Simulation summary

Q: What does harmonic transition-state theory on optB88-vdW//rev-vdW-DF2 give for the reaction AlH2(CH2CHCH2)* → AlH(CH2CHCH2)* + H* on Al/Co-terminated CoAl(110) (remark: the same calculation in rev-vdW-DF2 missed its lab check on barriers)?
A: The log₁₀ of the forward rate constant kf (s⁻¹) at 200 °C is 12.1, the log₁₀ of the forward rate constant kf (s⁻¹) at 300 °C is 11.9, the log₁₀ of the forward rate constant kf (s⁻¹) at 400 °C is 11.8, the log10 of the backward rate constant in site⁻¹ s⁻¹ at 300 °C and unit coverages is 13.1 and the common logarithm of the reaction probability per molecule striking the surface from the gas at 300 °C is 0.0.